Calculated properties

According to HSE06 with spin-orbit coupling where it matters, over all directions, zirconium molybdate (#15) has an electron effective mass m* of 1.65 m0.
According to r²SCAN+rVV10, without spin-orbit coupling, over all directions, ScInS$_{3}$ (#141) has an electron effective mass m* of 0.67 m0.
According to HSE06 with spin-orbit coupling where it matters, over all directions, Y$_{4}$O$_{4}$S$_{3}$ (#38) has an electron effective mass m* of 0.40 m0.
According to HSE06 with spin-orbit coupling where it matters, over all directions, Pb$_{6}$GeO$_{8}$ (#216) has an electron effective mass m* of 0.55 m0.
At the r²SCAN, without spin-orbit coupling, over all directions level, NaBiO$_{2}$ (#15) shows an electron effective mass m* of 0.41 m0.
At the DFT (r2SCAN) level, β-tin tetraborate shows an electron effective mass m* of 0.68 m0.
According to HSE06 with spin-orbit coupling where it matters, over all directions, silver nitrate (#167) has an electron effective mass m* of 1.80 m0.
According to HSE06 with spin-orbit coupling where it matters, over all directions, BaMg3GeN4 (Cm) has an electron effective mass m* of 0.40 m0.